First-principles data

- orthorhombic germanium(II) sulfide [#62], tungsten atom occupying a germanium lattice site (WGe), 1-in-16 replacement: rVV10 (remark: doubtful: the moment doesn't fit the electron count, so bands are partly filled on this k-mesh) net spin moment of the cell 2.667 μB, largest spin moment on one atom 1.524 μB
- trigonal In2AlPAs2 [#156], germanium atom occupying an arsenic lattice site (GeAs) (site 3 of 4), 1-in-16 replacement: PBEsol (remark: doubtful: the moment doesn't fit the electron count, so bands are partly filled on this k-mesh) net spin moment of the cell 0.556 μB, largest spin moment on one atom 0.092 μB
- trigonal Mg2SiO4 (dimagnesium silicate) [#164], manganese atom occupying a magnesium lattice site (MnMg) (site 1 of 2), 1-in-12 replacement: r2SCAN+rVV10 net spin moment of the cell 5 μB, largest spin moment on one atom 4.509 μB
- trigonal Mg3Zn5S7Se [#156], neutral vacancy on the magnesium sublattice (VMg) (site 1 of 3), 48-atom host supercell: PBEsol (remark: doubtful: the moment doesn't fit the electron count, so bands are partly filled on this k-mesh) net spin moment of the cell 0.636 μB, largest spin moment on one atom 0.127 μB
- hexagonal Bi2Si3O9 [#176], manganese atom occupying a silicon lattice site (MnSi), 1-in-6 replacement: r2SCAN net spin moment of the cell 3 μB, largest spin moment on one atom 2.401 μB
- trigonal Hf2CrN3 (hafnium chromium nitride) [#164], iron atom occupying a chromium lattice site (FeCr), 1-in-8 replacement: HISS net spin moment of the cell 19.32 μB, largest spin moment on one atom 3.128 μB
- tetragonal Al5NP4 [#82], neutral vacancy on the phosphorus sublattice (VP), 30-atom host supercell: TPSS net spin moment of the cell 1 μB, largest spin moment on one atom 0.058 μB
- tetragonal Li8N2Te [#109], phosphorus atom occupying a tellurium lattice site (PTe), 1-in-4 replacement: optPBE-vdW (remark: doubtful: the moment doesn't fit the electron count, so bands are partly filled on this k-mesh) net spin moment of the cell 0.665 μB, largest spin moment on one atom 0.069 μB
- GaAl4B3N8 [Cm], neutral N interstitial, 48-atom cell: LDA net spin moment of the cell 1 μB, largest spin moment on one atom 0.400 μB
- tetragonal Mg2Cd3S4Te [#119], copper atom occupying a magnesium lattice site (CuMg), with 25% copper: r2SCAN+D3(BJ)-ATM net spin moment of the cell 1 μB, largest spin moment on one atom 0.367 μB
- monoclinic AgMnBr3 (silver manganese bromide) [#12], neutral manganese antisite on the silver site (MnAg), 30-atom host supercell: rev-vdW-DF2 net spin moment of the cell 34 μB, largest spin moment on one atom 4.334 μB
- chalcopyrite silver aluminum ditelluride, lutetium atom occupying a silver lattice site (LuAg), 1-in-10 replacement: PBEsol (remark: doubtful) net spin moment of the cell 0.752 μB, largest spin moment on one atom 0.196 μB
- triclinic BaLaZnNbO6 [#1], fluorine atom occupying an oxygen lattice site (FO) (site 3 of 6), 1-in-24 replacement: HISS net spin moment of the cell 1 μB, largest spin moment on one atom 0.532 μB
- rhombohedral Sc4Al3N7 (scandium aluminum nitride) [#160], carbon atom occupying a nitrogen lattice site (CN) (site 2 of 7), with 14.3% carbon: r2SCAN+rVV10 (remark: doubtful) net spin moment of the cell 0.070 μB, largest spin moment on one atom 0.053 μB
- cubic Rb3TeF [#221], antimony atom occupying a tellurium lattice site (SbTe), 1-in-7 replacement: PBEsol net spin moment of the cell 1 μB, largest spin moment on one atom 0.645 μB
- monoclinic SiS2 (silicon(IV) sulfide) [#14], vanadium atom occupying a silicon lattice site, 1-in-12 replacement: MGGAC net spin moment of the cell 1.025 μB, largest spin moment on one atom 1.105 μB
- wurtzite-derived Mg2PN3, cadmium atom occupying a phosphorus lattice site (CdP), with 12.5% cadmium: r2SCAN net spin moment of the cell 3 μB, largest spin moment on one atom 0.693 μB
- tetragonal CaCu2GeS4 [#121], chlorine atom occupying a sulfur lattice site (ClS), 1-in-16 replacement: LDA net spin moment of the cell 0.939 μB, largest spin moment on one atom 0.282 μB
- orthorhombic ZnSiPAs [#24], germanium atom occupying an arsenic lattice site (GeAs), 1-in-8 replacement: HSE06 (remark: doubtful) net spin moment of the cell 1 μB
- MoNCl3 [P-1], neutral Cl vacancy (site 4 of 6), 40-atom cell: r2SCAN+rVV10 net spin moment of the cell 1 μB
- orthorhombic MgCu2SiS4 [#31], chromium atom occupying a silicon lattice site (CrSi), 1-in-4 replacement: r2SCAN net spin moment of the cell 2 μB, largest spin moment on one atom 2.396 μB
- trigonal In5GaP3Sb3 [#156], tin atom occupying an antimony lattice site (SnSb) (site 1 of 3), 1-in-9 replacement: mBEEF (remark: doubtful: the moment doesn't fit the electron count, so bands are partly filled on this k-mesh) net spin moment of the cell 0.525 μB, largest spin moment on one atom 0.072 μB
- ScCrO3 [Pnma], neutral Sc vacancy, 40-atom cell: r2SCAN+rVV10 (remark: not the ground state) net spin moment of the cell 21 μB, largest spin moment on one atom 2.309 μB
- orthorhombic Cs5Nb2S4Cl9 [#71], titanium atom occupying a niobium lattice site (TiNb), 1-in-4 replacement: r2SCAN+rVV10 net spin moment of the cell 1 μB, largest spin moment on one atom 0.428 μB